Computed values

Calculations on the Sr_Al defect in w-AlN (charge 0, spin 1/2, about Cs symmetry, nucleus: Al with 4 N at 1.87 to 1.90 Å, 3.2 Å from the atom with the most spin, mean of 2 alike) with PBEsol on HSE06 geometries yield a quadrupole coupling constant CQ(²⁷Al) of 2.36 MHz and a spin-up minus spin-down electron count in the atom's Voronoi cell of 0.000 electrons.

With DD-PBE0 on HSE06 geometries, we obtain for the (C_O–Y_Al) defect complex in sapphire (Al2O3) (charge 0, spin 1, about C1 symmetry, nucleus: Al with 5 O at 1.85 to 2.03 Å and 1 C at 1.93 Å, 1.93 Å from the atom with the most spin) a quadrupole coupling constant CQ(²⁷Al) of -12.0 MHz and a spin-up minus spin-down electron count in the atom's Voronoi cell of 0.010 electrons.